{"formula": "Mg2Zn5STe6", "sg": "R3m", "case": "neutral Zn-on-Mg antisite (next to 1 S and 3 Te), 42-atom cell", "xc": "HSE06 hybrid DFT", "calculated largest energy gap near the Fermi level [eV]": 1.434, "calculated highest occupied to lowest unoccupied eigenvalue gap [eV]": 1.434}
{"formula": "Ti2HfSi2(100) surface", "sg": "P4/mbm", "case": "10.3 Å slab", "xc": "MGGAC", "density of electronic states g(E) within roughly 0.2 eV on either side of the Fermi level [states/eV per atom]": 0.760}
{"formula": "GaAlP2", "sg": "C2", "case": "Pb substituting for Ga (site 3 of 3), 1 in 9", "xc": "r2SCAN meta-GGA", "substitution energy E_sub [eV]": 2.4}
{"formula": "Sn4CdTe5(110) surface", "sg": "I4", "case": "7.0 Å slab", "xc": "HSE06 hybrid DFT", "calculated bandgap energy [eV]": 0.9}
{"formula": "Rh3NiB2", "sg": "C2/m", "xc": "DFT (PBEsol)", "remark": "without LO-TO splitting", "maximum zone-center phonon frequency (no LO-TO splitting) [cm^-1]": 630}
{"formula": "Ga3Rh2RuSc3(10-10) surface", "sg": "P-62m", "case": "12.6 Å slab", "xc": "HSE06 hybrid DFT", "density of electronic states g(E) within roughly 0.2 eV on either side of the Fermi level [states/eV per atom]": 0.425}
{"formula": "Ni5MgP2(010) surface", "sg": "Immm", "case": "6.4 Å slab", "xc": "DFT (PBEsol)", "surface energy γ [J m-2]": 1.9}
{"formula": "Cu3Ag2(001) surface", "sg": "P4/nmm", "case": "16.4 Å slab", "xc": "r2SCAN meta-GGA", "E_vac − EF [eV]": 4.2}